DFT results

Q: What does harmonic transition-state theory on r2SCAN+rVV10//rev-vdW-DF2 give for the reaction Rh(EtCp)(cod)* → Rh(cyclo[CH2CH2CHCHCH2CHCHCH])(EtCp)* + H* on Rh(111) precovered with 1.3 (EtCp) per nm² (1.57 nm² cell, cod: 1,5-cyclooctadiene) (remark: the same calculation in rev-vdW-DF2 missed its lab check on clean surfaces' barriers; the slab's lower magnetic state isn't used; may be too fast, as any rise to the separated fragments isn't counted)?
A: The decadic logarithm of the forward rate coefficient in s⁻¹ at 200 °C is 8.5, the decadic logarithm of the forward rate coefficient in s⁻¹ at 300 °C is 9.3 and the decadic logarithm of the forward rate coefficient in s⁻¹ at 400 °C is 9.8.

Q: What does harmonic transition-state theory on RPBE//rev-vdW-DF2 give for N2O(ad) → N2(ad) + O(ad) on Cp/Ir(111) (Cp precoverage 1.9 × 10¹⁴ cm⁻²) (periodic surface cell of 1.61 square nanometres) (remark: the layer rearranges into a lower form than its reference; the layer has a lower arrangement that the search missed; counts from the reactant's rearranged layer; the top may be too high, as its layer is in a higher form than the reactant's; the reactant is unbound in this method, so this means little)?
A: The decadic logarithm of the forward rate coefficient in s⁻¹ at 200 °C is 13.0, the decadic logarithm of the forward rate coefficient in s⁻¹ at 300 °C is 13.1 and the decadic logarithm of the forward rate coefficient in s⁻¹ at 400 °C is 13.1.

Task: estimate the harmonic transition-state theory on RPBE//rev-vdW-DF2 result for the reaction MoCp(CO)(NO)* → MoCp(CO)* + NO* on Mo(321).
Answer: decadic logarithm of the forward rate coefficient in s⁻¹ at 200 °C 9.4, decadic logarithm of the forward rate coefficient in s⁻¹ at 300 °C 10.1, decadic logarithm of the forward rate coefficient in s⁻¹ at 400 °C 10.5 and log10 of the reverse rate constant in s⁻¹ at 300 °C, per site at unit coverages 4.6

Task: estimate the harmonic transition-state theory on rev-vdW-DF2 result for the reaction N2O* → NO* + N* on Ru(0001) precovered with 1.3 DMBD per nm² (1.59 nm² cell, dmbd: 2,3-dimethylbutadiene) (remark: this method missed its lab check on clean surfaces' barriers).
Answer: decadic logarithm of the forward rate coefficient in s⁻¹ at 200 °C 12.9, decadic logarithm of the forward rate coefficient in s⁻¹ at 300 °C 12.9, decadic logarithm of the forward rate coefficient in s⁻¹ at 400 °C 12.9, log10 of the reverse rate constant in s⁻¹ at 300 °C, per site at unit coverages -6.6 and common logarithm of the reaction probability per surface collision from the gas phase at 300 °C, layer blocking not included 0.0

Q: What does harmonic transition-state theory on optB88-vdW//rev-vdW-DF2 give for cleavage of RuCl4* into RuCl3* + Cl* on a RuAl(100) slab terminated by Al and pre-covered by 2.8 CH3CH(CH2)CH3 per nm² (periodic surface cell of 1.07 square nanometres) (remark: the same calculation in rev-vdW-DF2 missed its lab check on clean surfaces' barriers; the layer rearranges into a higher form than its reference, and a lower one may exist; may be too fast, as any rise to the separated fragments isn't counted)?
A: The decadic logarithm of the forward rate coefficient in s⁻¹ at 200 °C is 6.8, the decadic logarithm of the forward rate coefficient in s⁻¹ at 300 °C is 7.9 and the decadic logarithm of the forward rate coefficient in s⁻¹ at 400 °C is 8.7.

Task: estimate the harmonic transition-state theory on rev-vdW-DF2 result for the reaction AlH(EtCp)* → AlH* + (EtCp)* on Al-terminated NiAl(100) (remark: this method missed its lab check on barriers; an adsorbate's ring lies on the surface, and has nearly left its metal; the barrier may be far too high, as the path may not begin at the reactant's lowest pose; no saddle, as the path falls straight to the products).
Answer: decadic logarithm of the forward rate coefficient in s⁻¹ at 200 °C 7.4, decadic logarithm of the forward rate coefficient in s⁻¹ at 300 °C 8.5 and decadic logarithm of the forward rate coefficient in s⁻¹ at 400 °C 9.3